Simulation summary

ZrO2:Ti (Pca2₁, Ti on 6.25% of cation sites) (in-plane cell vectors of the polar phase's (111) plane scaled by -2% biaxial strain, own orientation of lowest energy, one special quasi-random Zr30Ti2O64 cell) was studied in DFT (r2SCAN) (remark: not checked against measurements), where its calculated electronic band gap (counting any defect levels) equals 3.5 eV.